Simulation summary

Cd$_5$Te$_4$Se [R3m]
functional: r2SCAN+rVV10
net spin moment: 0.00 Bohr magnetons per atom

Sr$_2$ScF$_7$(102) slab [P2$_1$/c]
functional: r2SCAN meta-GGA
surface energy σ: 0.50 J/m²

Cd$_4$TeSe$_2$S [I$\bar{4}$2m]
functional: r2SCAN+rVV10
remark: with a line 87% as strong at 262 cm⁻¹
strongest IR peak wavenumber: 173 cm⁻¹

Mg2ZrN2 [P-3m1]
functional: rev-vdW-DF2
theoretical electronic band gap: 0.00 eV

Ba$_2$YInTe$_5$ [Cmc2$_1$]
functional: strained cells' levels (r2SCAN, without spin-orbit coupling)
deformation potential constant for holes: 1.2 eV

Ba$_6$Ga$_3$O [Cmc2$_1$]
functional: Meep, on r2SCAN
ER of the wire-grid polarizer (WGP) at 248 nm: 11.8 dB
wire grid polarizer transmission (248 nm): 36 %

MnFe$_3$Al$_4$ [P4/mmm]
functional: r2SCAN meta-GGA
V/N: 13.0 Å^3/atom

HgAu$_2$SnTeS$_3$ [Cm]
functional: HSE06 hybrid DFT
theoretical electronic band gap: 0.34 eV

Tl$_3$SiTe$_3$ [P$\bar{1}$]
functional: r2SCAN meta-GGA
net spin moment: 0.00 Bohr magnetons per atom

ZrCu$_2$Cd [Fm$\bar{3}$m]
functional: r2SCAN meta-GGA
density: 8.58 g/cm^3
E$_{compound}$ − E$_{competing}$ phases: 2 meV per atom
atomisation energy per atom: 3.81 eV per atom
DOS at E$_F$: 0.33 per eV per atom

trinickel silicide [Pm$\bar{3}$n]
functional: Meep, on r2SCAN
ER of the wire-grid polarizer (WGP) at 365 nm: 21.5 dB
wire grid polarizer transmission (365 nm): 64 %

Sn3Te4 [Pm-3m]
functional: r2SCAN+rVV10
density: 6.31 g/cm^3
E$_{compound}$ − E$_{competing}$ phases: 154 meV per atom
atomisation energy per atom: 3.01 eV per atom
DOS at E$_F$: 0.97 per eV per atom